Computed values

bare copper(111), reaction [C4H9S]* + Ru(tmm)(CO)3 → [C4H9S]Ru(tmm)(CO)2* + CO (Ru(tmm)(CO)3 = tricarbonyl(trimethylenemethane)ruthenium) at a full inhibitor layer of butanethiol (bound by BuSH → C4H9S* + ½ H2; 6.1 per nm²), less one molecule per cell,, 1.48 nm² supercell, gas pressure 10 Pa / transition-state theory on r2SCAN+rVV10 (remark: not checked against measurements; a higher saddle may lie on the way; from a constrained structure, not a true saddle; with estimated vibrations) / lg(r$_{net}$ / s⁻¹) per site, competing pathways excluded, T = 150 °C: -29.6 / lg(r$_{net}$ / s⁻¹) per site, competing pathways excluded, T = 250 °C: -24.1 / lg(r$_{net}$ / s⁻¹) per site, competing pathways excluded, T = 350 °C: -20.4
bare (100) face of TiN, tricarbonyl(trimethylenemethane)ruthenium adsorbed on a full inhibitor layer of 1,2-ethanedithiol (bound by ethanedithiol → C2H5S2* + ½ H2; 3.4 per nm²), less one molecule per cell,, 1.78 nm² supercell, gas pressure 10 Pa / transition-state theory on rev-vdW-DF2//r2SCAN+rVV10 (remark: not checked against measurements; the reference layer relaxed to a lower form; with estimated vibrations) / lg θ$_{eq}$ for molecular adsorption at 250 °C, with no reactions considered: -8.1
chlorinated monoclinic HfO2(-111), with 2.3 terminal Cl and 6.9 bridging Cl per nm², reaction Cl* + RuO4 → RuO4Cl* (bound by one of its O in the place of that Cl), 1.31 nm² cell / ωB97M-V//r2SCAN+rVV10 (remark: r2SCAN+rVV10 missed its lab check on barriers; includes the strain of a crowded layer) / E$_a$ from the adsorbed state: 1.41 eV / TS energy relative to separated reactants: 1.03 eV
4H-SiC(0001) slab with every top-layer silicon atom terminated by one hydrogen atom, reaction Si-H* + RuO4 → Si-(RuO4·H)*, 0.98 nm² supercell, gas pressure 10 Pa / transition-state theory on HSE06-D3(BJ)//r2SCAN+rVV10 (remark: r2SCAN+rVV10 missed its lab check on sticking probabilities; on the hexagonally stacked one of this polytype's two terraces; with estimated vibrations) / Arrhenius parameter E$_a$ for the rate constant from the adsorbed state at 250 °C: 0.40 eV / base-10 logarithm of the unimolecular rate constant from the adsorbed state in s⁻¹ at 250 °C: 8.2 / log10 of the reverse rate constant in s⁻¹ at 250 °C: -22.9 / log10 of the reaction probability per impingement at T = 250 °C: -3.9